First-principles data

Task: estimate the r2SCAN result for CaLa4N4 (No. 87).
Answer: unscreened plasma energy of free electrons 2.55 eV, least unscreened plasma energy over polarisations 2.29 eV, lowest plasmon 11.31 eV, sunlight absorbed by an opaque piece 72 %, daylight through a 10 nm film 68 % and width of hyperbolic range 0.00 eV

Task: estimate the r2SCAN+rVV10 result for C13H5F5O2 (No. 4).
Answer: shear modulus 6.0 GPa, Young's modulus 15.6 GPa, Poisson ratio 0.30, density 1.83 g/cm³, hydrostatic bulk modulus 12.8 GPa and universal anisotropy index 1.9

Task: estimate the r2SCAN result for MnRh5Se8 (No. 216).
Answer: electron density of states mass 0.76 m_e, effective density of conduction states at 300 K 1.7e+19 per cm³, distance to the next conduction band of its spin 0.12 eV, distance to the conduction bottom of the other spin 0.43 eV, hole mass 1.1 m_e and hole density of states mass 2.7 m_e

Q: What does r2SCAN give for Ti3NiIr2In2Ga (No. 38)?
A: The electrons per atom (filled shells, In 5s) is 1.1, the band centre from the Fermi level (filled shells, In 5s) is -6.57 eV, the electrons per atom (filled shells, In 5p) is 2.5, the band centre from the Fermi level (filled shells, In 5p) is -3.45 eV, the electrons per atom (filled shells, Ga 4s) is 1.2 and the band centre from the Fermi level (filled shells, Ga 4s) is -7.34 eV.

Q: What does r2SCAN+rVV10 give for CsZnCmS3 (No. 63)?
A: The volume is 27.6 Å³ per atom.

Task: estimate the r2SCAN result for BaLaAu3 (No. 63).
Answer: colour CIELAB (L*) 73, colour CIELAB (a*) 2, colour CIELAB (b*) 4 and colour CIELAB (C*) 4

Q: What does r2SCAN give for SrMg2PtSi (No. 107)?
A: The colour CIELAB (L*) is 80, the colour CIELAB (a*) is -2, the colour CIELAB (b*) is 0.00 and the colour CIELAB (C*) is 2.

Task: estimate the r2SCAN+rVV10 shifted to the HSE06 gap result for tin thiohypodiphosphate (No. 12).
Answer: refractive index at long wavelengths 2.67, electronic permittivity 7.16, refractive index at 589 nm 2.96, birefringence at long wavelengths 0.376, birefringence at 589 nm 0.500 and onset of direct absorption at 1 per μm 2.40 eV
When Sn2P2S6 (Pc) is measured, the refractive index is 2.8 (single crystal, at 1313 nm).

Q: What does r2SCAN give for Rb3Am(PO4)2 (No. 164)?
A: The nearest neighbours (P–O) is 1.51 Å, the nearest neighbours (Am–O) is 2.34 Å and the nearest neighbours (Rb–O) is 2.71 Å.

Task: estimate the r2SCAN result for Sc3AgGa2 (No. 164).
Answer: reflectance (450 nm) 50 %, reflectance (550 nm) 49 %, reflectance (633 nm) 51 % and reflectance (650 nm) 52 %

Task: estimate the r2SCAN result for Hf2Ti4Ge3N3 (No. 15).
Answer: electrons per atom (filled shells, Ge 4p) 2.9, band centre from the Fermi level (filled shells, Ge 4p) -3.68 eV, electrons per atom (filled shells, N 2p) 4.1 and band centre from the Fermi level (filled shells, N 2p) -5.82 eV

Task: estimate the r2SCAN+rVV10 result for Ca3Ce2UAs6 (No. 12).
Answer: electrons per atom (filled shells, As 4s) 1.6, band centre from the Fermi level (filled shells, As 4s) -9.82 eV, electrons per atom (filled shells, As 4p) 4.1 and band centre from the Fermi level (filled shells, As 4p) -1.78 eV